According to rev-vdW-DF2 with spin-orbit coupling, parallel-stacked bilayer CdI2 in the AbC BcA configuration (registry given bottom first, anions in caps) (remark: not checked against measurements) has a vacuum-aligned VBM at Γ (upper-side vacuum) of -6.058 eV, a VBM weight on layer 1 from the bottom of 50 %, a VBM weight on layer 2 from the bottom of 50 %, a conduction band minimum at M relative to the top vacuum level of -4.256 eV, a fraction of the CBM probability density in layer 1 from the bottom of 50 % and a fraction of the CBM probability density in layer 2 from the bottom of 50 %.